Calculations on CaCoGe₂O₆ in C2/c (at 600 K) with r2SCAN+U yield a frequency below which heat is carried (50%) of 69 cm-1 and a frequency below which heat is carried (90%) of 220 cm-1.